Calculated properties

Within r2SCAN meta-GGA, an extra Ge atom in amorphous SiOₓ with x = 1.5 (charge 0, mean over cells) (remark: the glass is a bond-switching model; an electronic state is unsure) is found to have a net spin moment at the transition state of migration of 0.0 Bohr magnetons, a closest-atom distance from Ge in the transition-state configuration for migration of 2.27 Å and a strain energy of the glass at the transition state of migration of 4.26 eV. Within rev-vdW-DF2 with HSE06 band edges, P incorporated on the Zn sublattice (P_Zn) in MgZn7Se8 [F-43m] (ordered-alloy host, defect on the 24g position with 4 Se neighbours (mean distance 2.46 Å), pure elements as chemical-potential references, Δμ = 0) (remark: not checked against measurements) is found to have a defect formation energy with E_F halfway between the VBM and CBM of 3.05 eV and a preferred defect charge q with the electron chemical potential at mid-gap of 1 e. F on O's site next to interstitial H in ZrSiO4 [I41/amd] (charge 0, C1 symmetry, atom: the defect's F, with 1 H, 1 Si, 2 Zr and 4 O as neighbours) was studied in r2SCAN meta-GGA, where its single-atom spring constant k_max along the stiffest direction with all other atoms clamped equals 10.4 eV/Å², its intermediate principal value of the onsite force-constant tensor Φ_ii (all other atoms clamped) equals 8.94 eV/Å² and its smallest eigenvalue of the on-site force-constant matrix with all other atoms held fixed equals 7.02 eV/Å². The band of the rock of CH3 bonded to Si (the lower in wavenumber of 2 such; one mode per cell) at the reacting site after the step N-H* + SiMe3(NMe2) → N-SiMe2(NMe2)* + CH4 on β-Si3N4(0001) with 6.0 NH2 and 6.0 NH per nm² (1.5 nm² cell) was studied in r²SCAN+rVV10 (remark: not checked against measurements; the product may have lower forms), where its I_IR per cell (E ⊥ surface) equals 0.0 km/mol. Within GGA-PBEsol, the band of the O-H stretch of weakly hydrogen-bonded OH bonded to Ga and In (one mode per cell) at the reacting site after the step O-H* + SiH3(NiPr2) → O-SiH3* + HNiPr2 on amorphous InGaZnO4 with 6.9 OH per nm² (1.2 nm² cell) (remark: such values missed their lab check in r2SCAN+rVV10; one small patch, and a learned potential made the glass; the product may have lower forms) is found to have a wave number (harmonic) of 3514 1/cm. An ordered monolayer of the carboxylic acid C13H10O2 (R-COOH → RCOO* + ½ H2, R = biphenyl-4-yl) on clean Ir(111) (areal density 4.49 nm⁻², 2-molecule supercell) was studied in BEEF-vdW on rev-vdW-DF2 geometries (remark: not checked against measurements; a thicker slab probably binds a little more strongly), where its monolayer formation energy per molecule from the uncoated substrate and the vapor (negative values favorable) equals -0.88 eV. Within DD-PBE0 on HSE06 geometries, C incorporated on the O sublattice neighboring Si incorporated on the Zr sublattice (C_O–Si_Zr) in m-ZrO2 (charge +3, spin 1/2, on the O site with 3 Zr at a mean 2.09 Å, about C1 symmetry, nucleus: Zr with 7 O at 2.05 to 2.46 Å, 3.21 Å from the atom with the most spin) is found to have a quadrupolar coupling constant of ⁹¹Zr of -37.5 MHz and a site spin magnetisation (Voronoi-cell integration) of 0.015 electrons. Mo3Si [Pm-3n] (Cr3Si-type phase, stretched in the [100] direction under uniaxial stress conditions) was studied in r2SCAN meta-GGA, where its stored elastic energy at 1% elongation equals 1.9 meV per atom, its stored elastic energy at 2.5% elongation equals 11.2 meV per atom, its stored elastic energy at 5% elongation equals 41.9 meV per atom, its stored elastic energy at 7.5% elongation equals 88.1 meV per atom, its stored elastic energy at 10% elongation equals 146.3 meV per atom and its stored elastic energy at 12.5% elongation equals 213.7 meV per atom. Within PBEsol ΔSCF on r²SCAN+rVV10 geometries, a surface Ga atom (bonded to 3 N, and to F of the adsorbate; 0.1 Å below the adsorbate-free surface's top heavy atom; Ga-N 1.89 to 1.94 Å, Ga-adsorbate F 1.92 Å) beside intact adsorbed SiF4 on clean (10-10) surface of GaN (adsorbate coverage of 1.01 per nm²) (remark: its lab check passed, but had no case like this; partly dissociated, with a bond stretched by over 18%; its calibration, in a metal, may not carry over) is found to have a Ga 2p3/2 core-level binding energy (CLBE, from the surface's pre-adsorption vacuum level, aligned to one measured peak) of 1122.54 eV. Within r2SCAN meta-GGA, C incorporated on the S sublattice neighboring a missing S atom (C_S–v_S) in 2H-WS2 [P63/mmc] (2H polytype, at the measured lattice, charge 0, C3v symmetry, local vibrational mode: the 2nd highest of 2) is found to have a change in harmonic wavenumber when the defect's carbon-12 atom is replaced by carbon-13 of -18.9 1/cm. diffusion of C atoms along the Σ5 (310) symmetric tilt grain boundary ([001] tilt axis) in bcc W was studied in GGA-PBEsol (remark: the same calculation in r2SCAN missed its lab check), where its ΔE_sub of C relative to the most stable C state there equals 2.59 eV and its energy difference between interstitial C and the most stable state of C there equals 0.00 eV. Within r²SCAN with half a core hole, an O atom (neighbours Zn at 2.09 Å (which has 5 O), In at 2.13 Å (5 O), In at 2.18 Å (6 O), In at 2.19 Å (6 O)) in amorphous In-Zn oxide (In:Zn = 2:1) (defect-free, quenched sample 3, rearranged to a lower form, 1 eV broadening, energy scale calibrated to ZnO's measured peak) (remark: such values missed their lab check; a learned potential made the glass) is found to have an E_onset (O K-edge, σ = 0.25 Mb) of 531.46 eV, an O K-edge XAS intensity-weighted average energy (IWAE, 528–548 eV) of 538.49 eV, an O K-edge XAS peak position (1st of 3 peaks) of 533.3 eV, a position of the 2nd of 3 oxygen K-edge absorption peaks of 535.8 eV and an O K-edge photoabsorption peak location (no. 3 of 3) of 546.5 eV.